crystal	symmetry	theory	E_vac − E_VBM (semilocal DFT) [eV]	electron affinity E_ea calculated with a semilocal XC functional [eV]
Ca3MgSe4 (110)	No. 123	r2SCAN+rVV10	4.93	2.48
CaO6Sr5 (131)	No. 12	r²SCAN	4.02	0.19
Be3Se4Zn (11-20)	No. 160	r²SCAN	5.69	3.00
beta-trigermanium tetranitride (11-20)	-	r²SCAN	6.39	3.72